Calculated properties

[transition-state theory on RPBE//r²SCAN+rVV10] (101)-oriented alpha-cristobalite SiO₂ with a silanol number of 4.9 OH/nm2 (all single silanols), reaction O-H* + SnMe(NMe2)3 → O-Sn(NMe2)3* + CH4 (first ligand exchange), 1.63 nm² cell (remark: r2SCAN+rVV10 missed its lab check on barriers; a barrierless path may exist): log10 of the rate constant of crossing the barrier in s⁻¹ (from the adsorbed state, 100 °C) = -9.5, log10 of the rate constant of crossing the barrier in s⁻¹ (from the adsorbed state, 200 °C) = -4.8, log10 of the rate constant of crossing the barrier in s⁻¹ (from the adsorbed state, 300 °C) = -1.7, log10 of the rate constant of crossing the barrier in s⁻¹ (from the adsorbed state, 400 °C) = 0.5